[LAK on r²SCAN geometries] amorphous InGaZnO4 of low density (4.75 g/cm³), O atom (bonded to 1 In and 2 Ga at 1.84 to 2.24 Å), defect-free, quenched sample 3 (remark: such values missed their lab check; a learned potential made the glass): quadrupole coupling C_Q of ¹⁷O = 5.03 MHz